polar o-phase (Pca21) ZrO2 (100) film with 6 layers of metal ions and vacuum on both sides, polar axis c, with 1 × (3 O replaced by 2 N) on each face per 26 Å² cell by r2SCAN+rVV10 (remark: not checked against measurements) → cation Bader charge averaged over cation layer 1 (layer 1 at the face with the higher vacuum level) 2.46 e, cation Bader charge averaged over cation layer 2 (layer 1 at the face with the higher vacuum level) 2.54 e, cation Bader charge averaged over cation layer 3 (layer 1 at the face with the higher vacuum level) 2.68 e, cation Bader charge averaged over cation layer 4 (layer 1 at the face with the higher vacuum level) 2.68 e, cation Bader charge averaged over cation layer 5 (layer 1 at the face with the higher vacuum level) 2.54 e, cation Bader charge averaged over cation layer 6 (layer 1 at the face with the higher vacuum level) 2.46 e
polar o-phase (Pca21) HfO2 (001) film with 12 layers of metal ions and vacuum on both sides, polar axis c, with 1 × (F⁻ added on the positive face and O replaced by F on the negative face) per 26 Å² cell by r2SCAN+rVV10 (remark: not checked against measurements) → average Bader charge on the cations of cation plane 1, counting from the surface with positive polarization charge 2.63 e, average Bader charge on the cations of cation plane 2, counting from the surface with positive polarization charge 2.66 e, average Bader charge on the cations of cation plane 3, counting from the surface with positive polarization charge 2.66 e, average Bader charge on the cations of cation plane 4, counting from the surface with positive polarization charge 2.66 e, average Bader charge on the cations of cation plane 5, counting from the surface with positive polarization charge 2.66 e, average Bader charge on the cations of cation plane 6, counting from the surface with positive polarization charge 2.66 e
freestanding Hf0.5Zr0.5O2 membrane with (-111) faces and 5 cation layers, derived from the monoclinic P21/c polymorph, Hf and Zr in alternate planes, with 1 NH3 taken up on each face per 44 Å² cell by r2SCAN+rVV10 (remark: not checked against measurements) → ⟨q_Bader⟩ of cations in cation layer 1 (surface layer = 1, average of both faces) 2.63 e, ⟨q_Bader⟩ of cations in cation layer 2 (surface layer = 1, average of both faces) 2.67 e, ⟨q_Bader⟩ of cations in cation layer 3 (surface layer = 1, average of both faces) 2.67 e